a-InGaZnO₄ model prepared by cooling at 3 K/ps, O atom (bonded to 3 In and 1 Ga; 3.69 Å from the defect) at interstitial H (charge +1; as a hydroxyl; nearest metals Zn at 2.3 Å, Ga at 2.4 Å, In at 2.5 Å, In at 2.8 Å and Zn at 3.0 Å) by r2SCAN (remark: such values missed their lab check; a learned potential made the glass; includes a lasting rearrangement of the glass; the sign means little, as η is near 1) => quadrupole coupling C_Q of ¹⁷O -2.78 MHz, field-gradient asymmetry η 0.92